compound, symmetry, case, method, remark, isotropic part of the manganese-55 hyperfine interaction [MHz], axial hyperfine constant b(⁵⁵Mn) (A∥ = A_iso + 2b) [MHz]
monoclinic zirconia, No. 14, "Mn replacing Zr (MnZr), charge +1, spin 2, about C1 symmetry, nucleus: Mn with 6 O at 1.83 to 2.05 Å, part of the defect and with the most spin", DD-PBE0 on HSE06 geometries, "transition-metal guests' couplings missed their lab check; the orbital term is left out, and may be large", -98.5, 6.06